According to ωB97M-V//ωB97X-D3(BJ), SiH₂(OH₂) → SiH(OH₂) + H (gas phase) (remark: not checked against measurements) has a bond dissociation energy at 0 K of 3.33 eV.
According to r²SCAN molecular dynamics, one impact of a neutral 12 eV H atom on clean Si(100) (p(2×2), buckled dimers) (incident along the normal, aimed at a point 0.1 Å from the middle of the widest gap between the top atoms, on a line that passes 2.00 Å from Si 1.4 Å below the top and 0.10 Å from Si 2.7 Å below the top, slab at 0 K, depths below the host's highest atom, negative above it) (remark: one trajectory, not a mean) has a slab KE at t = 59.5 fs of 0.69 eV.
At the r²SCAN level, a Ga atom (bonded to 6 O; to 5 O without the defect; 3.53 Å from the defect) at interstitial H (charge -1; as a hydroxyl; nearest metals Ga at 2.4 Å, Ga at 2.4 Å, Ga at 2.4 Å, Ga at 2.5 Å and Ga at 2.8 Å) in amorphous In-Ga-Zn oxide (In:Ga:Zn = 1:4:1) (remark: such values missed their lab check; a learned potential made the glass; it may ionize in a larger cell; metals trap two of the electrons, and in HSE06 such forms are almost never as stable as charge +1) shows a C_Q (e²qQ/h) of ⁷¹Ga of -14.8 MHz and an asymmetry parameter η of the electric field gradient tensor of 0.03.
According to r²SCAN+rVV10, the MnP-type NiSi(010) / one sheet of graphene / MnP-type NiSi(010) junction (layers listed bottom up, coincidence at 3:16:3 surface cells, strain ≤ 1.9%, successive twists 10° then 10° between close-packed directions, zigzag direction for the 2D sheet) (remark: an idealized interface; a lower structure may exist) has an interlayer spacing (between the graphene and the upper NiSi) of 2.45 Å, a shortest C-Si distance (between the graphene and the upper NiSi) of 2.00 Å and a shortest C-Ni distance (between the graphene and the upper NiSi) of 2.37 Å.